Computed values

Formula	Space group	System	Method	Remark	Result
orthorhombic nickel germanide	-	+0.8% [100] uniaxial strain	PBE	-	electronic density of states near the Fermi level (within about 0.2 eV) 0.324 states/eV per atom; E(ε) − E(0) 0.372 meV atom⁻¹; stress along the uniaxial loading direction (positive for tension) 1.102 GPa
trigonal FeCoSi	No. 164	-	PET-OMat-S (machine-learned potential)	without LO-TO splitting	highest optical phonon frequency at Γ 348 cm-1